DFT results

Task: estimate the r²SCAN+rVV10 result for the band of the antisymmetric C-H stretch of CH3 bonded to Si (6 modes per cell) at the reacting site after the step O-H* + SiMe3(NMe2) → O-SiMe3* + HNMe2 on hydroxylated monoclinic HfO2(001), with 7.6 bridging OH per nm² (1.1 nm² cell) (remark: such values missed their lab check in r2SCAN+rVV10; the product may have lower forms).
Answer: harmonic wave number of the lowest-energy mode in the band 3080 cm^-1, ω_harm (highest mode of the band) 3098 cm^-1, harmonic vibrational frequency for an electric field normal to the surface 3088 cm^-1 and harmonic IR band position for light polarized parallel to the surface 3093 cm^-1

Q: What does r²SCAN+rVV10 give for the band of the antisymmetric N-H stretch of NH2 bonded to Si (4 modes per cell) at the reacting site after the step N-H* + HfCl4 → N-HfCl3* + HCl on α-cristobalite SiO2(101) surface with 4.9 NH2/nm² (1.6 nm² supercell) (remark: such values missed their lab check in r2SCAN+rVV10; one of several forms of this termination; the product may have lower forms)?
A: The harmonic wave number of the lowest-energy mode in the band is 3558 cm^-1 and the ω_harm (highest mode of the band) is 3593 cm^-1.

Task: estimate the r²SCAN+rVV10 result for the band of the bend of SiH bonded to three Si (4 modes per cell) at the reacting site before the step SiH2Cl2(g) → SiH2Cl* + Cl* (at two bonded surface atoms (bare Ge and bare Ge)) on otherwise H-covered Si(110) (1.3 nm² cell).
Answer: harmonic wave number of the lowest-energy mode in the band 618 cm^-1 and ω_harm (highest mode of the band) 635 cm^-1

Task: estimate the r²SCAN+rVV10 result for the band of the antisymmetric deformation of CH3 bonded to C (mixed with the antisymmetric deformation of CH3 bonded to O; 4 modes per cell) at the reacting site after the step O-H* + Hf(MeCp)2Me(OMe) → O-Hf(MeCp)2(OMe)* + CH4 on hydroxyl-terminated α-Al2O3(0001) (15.3 μ-OH/nm²) (1.4 nm² supercell) (remark: such values missed their lab check in r2SCAN+rVV10; the product may have lower forms).
Answer: harmonic wave number of the lowest-energy mode in the band 1465 cm^-1 and ω_harm (highest mode of the band) 1505 cm^-1

Task: estimate the r²SCAN+rVV10 result for the band of the rock of NH2 bonded to Si (5 modes per cell) at the reacting site before the step N-H* + Hf(NEtMe)4 → N-Hf(NEtMe)3* + HNEtMe on (0001) face of beta-Si3N4 carrying 6.0 NH2 sites and 6.0 NH sites per nm² (1.5 nm² supercell) (remark: such values missed their lab check in r2SCAN+rVV10).
Answer: harmonic wave number of the lowest-energy mode in the band 852 cm^-1 and ω_harm (highest mode of the band) 909 cm^-1

Task: estimate the r²SCAN+rVV10 result for the band of the antisymmetric C-H stretch of CH3 bonded to N (the higher in wavenumber of 2 such; 3 modes per cell) at the reacting site after the step Ge-H* + Hf(NMe2)4 → Ge-Hf(NMe2)3* + HNMe2 on H-passivated Ge(100)-2×1 surface made up of H–Ge–Ge–H dimers (1.3 nm² supercell) (remark: the product may have lower forms).
Answer: harmonic wave number of the lowest-energy mode in the band 3078 cm^-1 and ω_harm (highest mode of the band) 3086 cm^-1

Task: estimate the r²SCAN+rVV10 result for the band of the antisymmetric N-H stretch of weakly hydrogen-bonded NH2 bonded to Al (6 modes per cell) at the reacting site before the step N-H* + MoO2Cl2 → N-MoO2Cl* + HCl on (NH2 + H)/AlN(10-10) at full coverage (one NH2 atop each surface Al, one H atop each surface N) (0.9 nm² supercell).
Answer: harmonic wave number of the lowest-energy mode in the band 3554 cm^-1 and ω_harm (highest mode of the band) 3558 cm^-1

Task: estimate the r²SCAN+rVV10 result for the band of the bend of OH bonded to Si (3 modes per cell) at the reacting site before the step O-H* + SiMe3(NMe2) → O-SiMe3* + HNMe2 on 4H-SiC(0001) slab with one OH adsorbed on every first-layer Si atom (1.0 nm² supercell) (remark: an idealized termination).
Answer: harmonic wave number of the lowest-energy mode in the band 993 cm^-1 and ω_harm (highest mode of the band) 1025 cm^-1

Task: estimate the r²SCAN+rVV10 result for the band of the antisymmetric deformation of CH3 bonded to Ru and Si (the lower in wavenumber of 2 such; 2 modes per cell) at the reacting site before the step Cl* + SiMe3* → SiMe3Cl (earlier: SiMe3Cl dissociates at its bond to Cl) on bare Ru(0001) (1.0 nm² cell) (remark: such values missed their lab check in r2SCAN+rVV10).
Answer: harmonic wave number of the lowest-energy mode in the band 1321 cm^-1 and ω_harm (highest mode of the band) 1340 cm^-1

Task: estimate the r²SCAN+rVV10 result for the band of the O-H stretch of OH bonded to Si (4 modes per cell) on Si0.5Ge0.5(100), with OH on each dimer's Si and H on its Ge, on alternate sides of the row (1.2 nm² cell) (remark: one random arrangement of the alloy).
Answer: harmonic wave number of the lowest-energy mode in the band 3797 cm^-1 and ω_harm (highest mode of the band) 3806 cm^-1

Q: What does r²SCAN+rVV10 give for the band of the Si-H stretch of SiH2 bonded to two Si (2 modes per cell) at the reacting site after the step Si2H6(g) → Si2H5* + H* (at the two atoms of one dimer (bare Si and bare Si)) on clean Si0.75Ge0.25(001)-2×1 (2.4 nm² supercell) (remark: the product may have lower forms)?
A: The harmonic wave number of the lowest-energy mode in the band is 2173 cm^-1, the ω_harm (highest mode of the band) is 2205 cm^-1, the harmonic vibrational frequency for an electric field normal to the surface is 2191 cm^-1 and the harmonic IR band position for light polarized parallel to the surface is 2182 cm^-1.